Simulation summary

* In1 S2 Sc1 (space group R-3m, rhombohedral), -1.5% biaxial strain in the (0001) plane: SCAN0 computed bandgap energy 1.7 eV
* BeCa3O4 (space group I-42m): LDA E<sub>form</sub> -2.9 eV atom⁻¹
* Ag2 F1 Na1 Po1 (space group P4/mmm, tetragonal): LAK density of states within about 0.4 eV of the Fermi energy 0.083 states/eV per atom
* Hg1 S4 Sb2 (space group C2/m, monoclinic): r²SCAN atomic volume 26 Å³/atom
* MgHfIrZn (space group F-43m): SevenNet-0 (machine-learned potential) lowest zone-centre optic mode frequency (negative when imaginary) 41.97 cm-1
* Cl2 I4 Rb2 Zr1 (space group C2/m, monoclinic), +1.5% biaxial strain in the (001) plane, other dimensions held: DD-r2SCANH+SOC computed bandgap energy 4.1 eV
* Ge3 Si1 (space group P-6m2, hexagonal): r²SCAN atomic volume 22 Å³/atom
* L12 NiPt<sub>3</sub>: GGA-PBEsol density of states within about 0.2 eV of the Fermi energy 1.579 states/eV per atom, average band velocity magnitude at E<sub>F</sub> 2.970 10⁵ m/s, maximum local spin moment 0.733 μ_B
* Na2 Pd1 S2 (space group Cmc2<sub>1</sub>, orthorhombic): GGA-PBEsol computed bandgap energy 0.9 eV
* kesterite Ag2ZnGeS4, lattice fixed to that of Ag2ZnSiS4: HSE (remark: without LO-TO splitting) top zone-centre optical mode 397 cm-1
* Ag6 Se6 Te1 (space group R-3m, rhombohedral): GGA-PBEsol atomic volume 23 Å³/atom
* pyrite PtN<sub>2</sub>, +2.4% biaxial strain in the (001) plane: GW (G₀W₀@r2SCAN) computed bandgap energy 1.6 eV